DFT results

When the etch step (*Si)2SiCl2 + HF(g) → (*Si)SiCl2F + *SiH (HF breaking the Si-Si back bond; once the site has reacted with 1 Cl2) on Si(100)(2×1) with two Cl atoms per dimer (one on each Si) (supercell cross-section 1.18 nm²) is calculated with r²SCAN+rVV10 (remark: not checked against measurements; includes the strain of a crowded layer), the binding energy of the reactant to the surface (negative if bound) is -0.20 eV, the reaction energy ΔE_r (product relative to isolated reactants) is -1.88 eV and the reaction energy ΔE at the best site identified (product minus isolated reactants) is -2.07 eV.

We ran HSE06-D3(BJ)//r²SCAN+rVV10 on the reaction O-H* + AlHMe2 → O-AlMe2* + H2 (first ligand exchange) on α-cristobalite SiO2(101) with 4.9 single silanols per nm² (1.63 nm² cell) (remark: not checked against measurements) and found that its initial-state adsorption energy ΔE_ads (negative if energetically favourable) is -1.37 eV, its reaction energy with reactants and products at infinite separation is -2.07 eV, its final-state energy with the by-product desorbed, referenced to the isolated reactants (best site found) is -2.37 eV, its energy of reaction with all products still adsorbed, relative to the isolated reactants is -2.13 eV and its desorption energy of the gaseous byproduct is 0.06 eV.

When the etch step (*Si)2(*SiH)Ge(OH) + H2O(g) → (*Si)2Ge(OH)2 + *SiH2 (H2O breaking the Ge-Si dimer bond) on H-covered Si0.5Ge0.5(100) surface (2×1, 1 H on each dimer atom) (cleavage of the 2.46 Å bond of the Ge initially coordinated by O at 1.81 Å and Si at 2.40, 2.42 and 2.46 Å, cell area 1.22 nm²) is calculated with HSE06-D3(BJ)//r²SCAN+rVV10 (remark: not checked against measurements; one random arrangement of the alloy), the binding energy of the reactant to the surface (negative if bound) is -0.47 eV and the reaction energy ΔE_r (product relative to isolated reactants) is -0.23 eV.

We ran ωB97M-V//r²SCAN+rVV10 with a CCSD(T) cluster correction on the reaction N-H* + Si2Cl6 → N-Si(SiCl3)Cl2* + HCl (first ligand exchange; SiCl3 = trichlorosilyl) on NH2/NH-terminated β-Si3N4(0001) (6.0 NH2 nm⁻², 6.0 NH nm⁻²) (periodic surface cell, 1.50 nm²) (remark: not checked against measurements) and found that its binding energy before reaction (negative if bound) is -0.75 eV.

When the reaction Si-H* + MoO2Cl2 → Si-MoO2Cl* + HCl (ligand exchange on a hydrogen-ended surface) on 4H-SiC(0001), with one H on each top Si atom (periodic surface cell, 0.98 nm²) is calculated with rev-vdW-DF2//r²SCAN+rVV10 (remark: not checked against measurements; on the hexagonally stacked one of this polytype's two terraces), the binding energy before reaction (negative if bound) is -0.24 eV and the best-site reaction energy including product desorption, from separated reactants to separated products (best of the sites found) is 1.26 eV.